Computed values

La8Ge3AsTe4 (R-3m)
functional: r²SCAN+rVV10
Fermi-level DOS including spin-orbit effects: 0.20 per eV per atom